Simulation summary

DFT-r2SCAN gives orthorhombic FeGeLi (space group Pmmn) a calculated energy band gap of 0.00 eV.